Simulation summary

compound, space group, system, theory, result
CaLaRu2Sn2, P4mm, "+4.5% (001) biaxial strain, out-of-plane dimension fixed", rev-vdW-DF2, DOS within ~0.2 eV of E_F 0.641 states/eV per atom; energy relative to the unstrained structure 53.69 meV/atom; average in-plane stress (tensile positive) 7.015 GPa
BiSbS2Te, P2/m, -, vdW-DF2, computed energy band gap 0.80 eV
Pb2SnNbO6, R3m, -, DFT-PBEsol, E_f -1.72 eV/atom
ZrPtNiGa, P-6m2, -, DFT-r2SCAN, volume 15.9 Å³ per atom
ordered Ge0.5Si2.5N4, F-43m, +0.8% strain applied along the [111] axis, GAM, volume 8.6 Å³ per atom
CuAlSTe, Cc, +3% equibiaxial strain in (001), DFT-PBEsol, volume 22.5 Å³ per atom
CsTlCuAgBr3Cl, P1, -, DD-r2SCANH, computed energy band gap 5.05 eV
Zr3Co6Al2In, Immm, -, HISS, magnetization M 0.79 μB/atom